DFT results

[DFT-PBEsol] Cd2InPO2 in I4/mmm: mass density = 6.466 g/cc, ⟨d_NN⟩ = 2.315 Å, a = 4.207 Å, unit-cell edge length c = 11.68 Å, average of the 4 shortest interatomic distances from the Cd site = 2.243 Å
[MACE-MPA-0 (machine-learned potential)] CuIn2Al3O8 in Cm: lowest zone-center optical phonon frequency (negative if imaginary) = 58.96 1/cm